Simulation summary

formula  system  theory  remark  result
amorphous In-Zn-O with In:Zn = 1:2  Zn atom (bonded to 4 O; 3.93 Å from the defect) at interstitial H (charge -1; as H on metal; nearest metals Zn at 1.7 Å, In at 2.0 Å, Zn at 2.7 Å, In at 2.8 Å and Zn at 2.9 Å)  HSE06 on r2SCAN geometries  such values missed their lab check; a learned potential made the glass; usually not the lowest form at this charge; includes a lasting rearrangement of the glass  quadrupole coupling C_Q of ⁶⁷Zn 19.8 MHz
amorphous Ga-Zn oxide (Ga:Zn = 1:5)  Zn atom (bonded to 4 O; 3.09 Å from the defect) at an O vacancy holding one H (charge -1; as H on metal; the missing O was bonded to 4 Zn; nearest metals Zn at 1.6 Å, Zn at 1.8 Å, Zn at 2.1 Å, Zn at 2.3 Å and Zn at 3.1 Å)  r2SCAN meta-GGA  such values missed their lab check; a learned potential made the glass; it may ionize in a larger cell; metals trap two of the electrons, and in HSE06 such forms are almost never as stable as charge +1  quadrupole coupling C_Q of ⁶⁷Zn -19.8 MHz; field-gradient asymmetry η 0.86
amorphous Ga-Zn-O with Ga:Zn = 1:2  Zn atom (bonded to 4 O; 3.87 Å from the defect) at an O vacancy (charge +2; the missing O was bonded to 1 Ga and 2 Zn; nearest metals Zn at 1.8 Å, Ga at 1.9 Å, Zn at 2.2 Å, Ga at 3.1 Å and Zn at 3.4 Å)  r2SCAN meta-GGA  such values missed their lab check; a learned potential made the glass; includes a lasting rearrangement of the glass  quadrupole coupling C_Q of ⁶⁷Zn 20.5 MHz; field-gradient asymmetry η 0.82
amorphous In-Zn-O with In:Zn = 1:3  Zn atom (bonded to 5 O at 1.93 to 2.22 Å), melt-quench model no. 5, without defects  r2SCAN meta-GGA  such values missed their lab check; a learned potential made the glass  quadrupole coupling C_Q of ⁶⁷Zn 15.8 MHz; field-gradient asymmetry η 0.50
amorphous Ga-Zn oxide (Ga:Zn = 1:1)  Zn atom (bonded to 4 O; 2.69 Å from the defect) at interstitial H (charge +1; as a hydroxyl; nearest metals Ga at 2.4 Å, Zn at 2.6 Å, Zn at 2.6 Å, Ga at 2.6 Å and Zn at 2.7 Å)  HSE06 on r2SCAN geometries  such values missed their lab check; a learned potential made the glass  quadrupole coupling C_Q of ⁶⁷Zn -13.7 MHz
amorphous InGaZnO_x (In/Ga/Zn molar ratio 2/1/3)  Zn atom (bonded to 4 O; 3.22 Å from the defect) at interstitial H (charge +1; as a hydroxyl; nearest metals Zn at 2.4 Å, Zn at 2.5 Å, Zn at 2.6 Å, Ga at 2.9 Å and Zn at 3.2 Å)  HSE06 on r2SCAN geometries  such values missed their lab check; a learned potential made the glass; includes a lasting rearrangement of the glass  quadrupole coupling C_Q of ⁶⁷Zn 19.7 MHz
amorphous In-Zn oxide (In:Zn = 1:5)  Zn atom (bonded to 4 O; 2.86 Å from the defect) at interstitial H (charge +1; as a hydroxyl; nearest metals Zn at 2.2 Å, Zn at 2.3 Å, Zn at 2.5 Å, Zn at 2.8 Å and Zn at 2.9 Å)  r2SCAN meta-GGA  such values missed their lab check; a learned potential made the glass  quadrupole coupling C_Q of ⁶⁷Zn 17.4 MHz; field-gradient asymmetry η 0.76
amorphous In-Zn-O with In:Zn = 2:1  Zn atom (bonded to 4 O; to 5 O without the defect; 2.87 Å from the defect) at interstitial H (charge -1; as H on metal; nearest metals In at 1.8 Å, In at 2.0 Å, Zn at 2.9 Å, Zn at 3.1 Å and In at 3.4 Å)  r2SCAN meta-GGA  such values missed their lab check; a learned potential made the glass; usually not the lowest form at this charge; the sign means little, as η is near 1  quadrupole coupling C_Q of ⁶⁷Zn -23.1 MHz; field-gradient asymmetry η 0.99
amorphous Ga-Zn-O with Ga:Zn = 2:1  Zn atom (bonded to 4 O at 1.93 to 1.99 Å), melt-quench model no. 8, without defects  r2SCAN meta-GGA  such values missed their lab check; a learned potential made the glass; the sign means little, as η is near 1  quadrupole coupling C_Q of ⁶⁷Zn -11.0 MHz; field-gradient asymmetry η 0.95
a-InGaZnO4 obtained at a quenching rate of 3 K ps⁻¹  Zn atom (bonded to 5 O at 1.91 to 2.43 Å), melt-quench model no. 6, without defects  HSE06 on r2SCAN geometries  such values missed their lab check; a learned potential made the glass  quadrupole coupling C_Q of ⁶⁷Zn -34.5 MHz
amorphous In-Zn-O with In:Zn = 1:1  Zn atom (neighbours O at 1.87, 1.93 and 2.15 Å; H at 1.54 Å; nearest metal Zn at 2.83 Å; 1.54 Å from the defect) at an O vacancy with one H 3.6 Å away (charge -1; as H on metal; the missing O was bonded to 1 In and 3 Zn; the metals nearest to the vacant site are In at 2.0 Å, Zn at 2.1 Å, In at 2.4 Å, In at 2.6 Å and Zn at 3.1 Å)  LAK on r2SCAN geometries  such values missed their lab check; a learned potential made the glass; it may ionize in a larger cell; metals trap two of the electrons, and in HSE06 such forms are almost never as stable as charge +1  quadrupole coupling C_Q of ⁶⁷Zn 37.2 MHz; field-gradient asymmetry η 0.59
amorphous In-Ga-Zn oxide (In:Ga:Zn = 1:1:4)  Zn atom (bonded to 4 O; 3.78 Å from the defect) at an O vacancy holding one H (charge +1; as H on metal; the missing O was bonded to 1 In and 3 Zn; nearest metals Zn at 1.8 Å, Zn at 1.8 Å, Zn at 2.0 Å, In at 2.4 Å and Ga at 3.6 Å)  HSE06 on r2SCAN geometries  such values missed their lab check; a learned potential made the glass  quadrupole coupling C_Q of ⁶⁷Zn -23.3 MHz